Calculated properties

amorphous phase of InGaZnO4 (3 K/ps quench), O atom (bonded to 1 In, 1 Ga and 2 Zn; to 1 In, 1 Ga and 1 Zn without the defect; 2.81 Å from the defect) at interstitial H (charge -1; as a hydroxyl; nearest metals Ga at 2.4 Å, Zn at 2.6 Å, Ga at 2.6 Å, In at 2.7 Å and In at 2.9 Å) by LAK on r²SCAN geometries (remark: such values missed their lab check; a learned potential made the glass; metals trap two of the electrons, and in HSE06 such forms are almost never as stable as charge +1; includes a lasting rearrangement of the glass) -> C_Q(¹⁷O) 5.63 MHz
amorphous indium gallium zinc oxide with an atomic ratio of In:Ga:Zn = 1:2:1, O atom (bonded to 2 In and 1 Ga at 1.90 to 2.18 Å), pristine, quenched model 2 by r²SCAN (remark: such values missed their lab check; a learned potential made the glass) -> C_Q(¹⁷O) 3.79 MHz, electric field gradient asymmetry parameter 0.58
amorphous In-Zn oxide (In:Zn = 1:3), O atom (bonded to 1 In and 3 Zn; 2.70 Å from the defect) at interstitial H (charge -1; as H on metal; nearest metals Zn at 1.6 Å, Zn at 1.9 Å, In at 2.7 Å, Zn at 2.9 Å and Zn at 2.9 Å) by r²SCAN (remark: such values missed their lab check; a learned potential made the glass; usually not the lowest form at this charge; includes a lasting rearrangement of the glass; the sign means little, as η is near 1) -> C_Q(¹⁷O) 2.37 MHz, electric field gradient asymmetry parameter 0.94
amorphous indium gallium zinc oxide with an atomic ratio of In:Ga:Zn = 2:1:1, O atom (bonded to 2 In and 1 Ga at 1.86 to 2.15 Å), pristine, quenched model 4 by r²SCAN with semicore states (remark: such values missed their lab check; a learned potential made the glass) -> C_Q(¹⁷O) 5.15 MHz
amorphous indium-zinc oxide (1:1 In:Zn), O atom (bonded to 1 In and 3 Zn; 3.33 Å from the defect) at an O vacancy (charge 0; the missing O was bonded to 3 In and 1 Zn; nearest metals Zn at 1.8 Å, In at 2.0 Å, In at 2.5 Å, In at 2.7 Å and Zn at 2.8 Å) by r²SCAN (remark: such values missed their lab check; a learned potential made the glass; the sign means little, as η is near 1) -> C_Q(¹⁷O) -1.55 MHz, electric field gradient asymmetry parameter 0.99
amorphous indium gallium zinc oxide with an atomic ratio of In:Ga:Zn = 3:1:2, O atom (bonded to 1 Ga and 3 Zn; 3.32 Å from the defect) at an O vacancy (charge 0; the missing O was bonded to 1 In, 1 Ga and 2 Zn; nearest metals In at 1.4 Å, Zn at 1.8 Å, Zn at 2.6 Å, Ga at 3.0 Å and Ga at 3.6 Å) by r²SCAN (remark: such values missed their lab check; a learned potential made the glass) -> C_Q(¹⁷O) -2.43 MHz, electric field gradient asymmetry parameter 0.41
amorphous In-Ga oxide (In:Ga = 3:1), O atom (bonded to 1 In and 2 Ga; 2.72 Å from the defect) at interstitial H (charge -1; as H on metal; nearest metals Ga at 1.5 Å, In at 2.3 Å, In at 2.5 Å, In at 3.3 Å and Ga at 3.4 Å) by HSE06 on r²SCAN geometries (remark: such values missed their lab check; a learned potential made the glass; usually not the lowest form at this charge; includes a lasting rearrangement of the glass) -> C_Q(¹⁷O) 5.54 MHz
amorphous indium-zinc oxide (2:1 In:Zn), O atom (bonded to 3 In and 1 Zn; 3.46 Å from the defect) at interstitial H (charge +1; as a hydroxyl; nearest metals Zn at 2.3 Å, In at 2.6 Å, In at 2.6 Å, Zn at 2.6 Å and In at 2.9 Å) by LAK on r²SCAN geometries (remark: such values missed their lab check; a learned potential made the glass) -> C_Q(¹⁷O) 1.55 MHz